Crystal, Space group, Case, Method, Remark, Result, observed
Heusler Co2MnSi, No. 225, -, WC, -, DOS within ~0.4 eV of EF 0.366 states/eV per atom; largest local spin magnetic moment μ_spin 3.019 Bohr magnetons, "ordered moment 3.6 μB (L21, for Mn)"
ZnPrSbO, No. 129, "neutral missing oxygen atom (v_O), 32-site supercell", DFT (PBEsol), doubtful: the cell's symmetry or starting geometry may have kept it from a lower structure, largest local spin magnetic moment μ_spin 1.992 Bohr magnetons, -
ZrHf5N5, No. 12, "neutral missing hafnium atom (v_Hf) (site 1 of 3), 44-atom cell, chemical potentials of the pure elements", SevenNet-l3i5 (machine-learned potential), -, formation enthalpy 2.42 eV, -
Zn2LaSrSi2, No. 164, -, WC, without LO-TO splitting, ω_max(Γ) 334 1/cm, -
AuZr, No. 129, "palladium-on-gold substitution (Pd_Au), 1-in-16 replacement", r2SCAN+SOC, doubtful: it includes the strain energy of another functional's geometry, substitutional energy -0.07 eV, -
MgBaO2(010) surface, No. 62, 8.7 Å thick, WC, -, ionisation energy 3.26 eV, -
Pt4Sc5Mg(101) surface, No. 123, 9.8 Å thick, DFT (PBEsol), -, DOS within ~0.2 eV of EF 0.820 states/eV per atom, -
OsTaSb(110) surface, No. 216, 6.5 Å thick, DFT (PBEsol), -, work function 4.39 eV, -
HfAg, P4/nmm, "(001) surface, 6.5 Å film", GAM, -, work function 3.78 eV, -
AuBa2P, No. 160, "silicon-on-phosphorus substitution (Si_P), 1-in-7 replacement", DFT (PBEsol), -, total spin magnetic moment of the cell 1 Bohr magnetons; largest local spin magnetic moment μ_spin 0.138 Bohr magnetons, -
Sc6Te2Se, C2/m, "(010) surface, 5.7 Å film", vdW-DF-cx, -, work function 2.81 eV, -
AuPd2Ba(11-20) surface, No. 166, 6.9 Å thick, SCAN+rVV10, -, DOS within ~0.2 eV of EF 0.383 states/eV per atom, -